Calculated properties

## NaTmF4 [Cmcm]
r2SCAN results
formation enthalpy: -4.00 eV atom⁻¹

## RbKSn2I6 [R3]
r2SCAN+rVV10 results
calculated smallest direct band-gap energy E_g,dir: 1.10 eV

## ZnSnP2 [P-4m2]
r2SCAN+rVV10 results
mass density: 4.57 g/cm³
cohesive energy: 3.32 eV atom⁻¹
measured: ZnSnP2 (chalcopyrite, I-42d): density = 4.527 g/cm³ (X-ray)

## SrVF6 [Fm-3m]
r2SCAN+U results
calculated smallest direct band-gap energy E_g,dir: 1.35 eV

## LaSbF8 [Cccm]
PBEsol results
formation enthalpy: -3.00 eV atom⁻¹

## L10 TiGa
derived from the RPA on formation and cohesion (on PBEsol's orbitals) results
compound E_f per Ga atom (RPA): -1.03 eV

## LuGaO3 [R3c]
HSE06 results
calculated band gap: 5.25 eV

## (NHCl2)(Cl2) [P-1]
r2SCAN+D4 results
formation enthalpy: 0.02 eV atom⁻¹

## Y2MnRhO6 [P21/c]
PBE results
largest atom-resolved magnetic moment: 2.94 Bohr magnetons
μ_0M: 0.00 T
energy change from FM to the most stable non-FM ordering: -32 meV per magnetic atom

## ScSiBO5 [C2/c]
r2SCAN results
net spin moment: 0.00 μB/atom

## K2Ni2F9 [P1]
r2SCAN+U results
largest atom-resolved magnetic moment: 0.88 Bohr magnetons
μ_0M: 0.06 T
energy change from FM to the most stable non-FM ordering: 8 meV per magnetic atom

## Ca3CoNi8 [R-3m]
r2SCAN results
average volume per atom: 14.3 Å3/atom

## K2CrIr3As4 [C222]
r2SCAN results
mass density: 7.64 g/cm³
formation energy with respect to competing phases: 24 meV per atom
cohesive energy: 4.29 eV atom⁻¹
density of states at the Fermi level: 0.33 per eV per atom

## Li4NF [I41/a]
PBEsol results
mean linear thermal expansion coefficient at 300 K (full QHA, PBEsol): 17.2 ×10⁻⁶ K⁻¹
degree of compensation of positive thermal expansion by NTE modes at T = 300 K, calculated with PBEsol: 14 %

## CsBiF4 [P63/mmc]
HSE06 results
calculated smallest direct band-gap energy E_g,dir: 6.17 eV
mass density: 5.77 g/cm³

## AgCdF5 [P-1]
HSE06 results
calculated band gap: 2.70 eV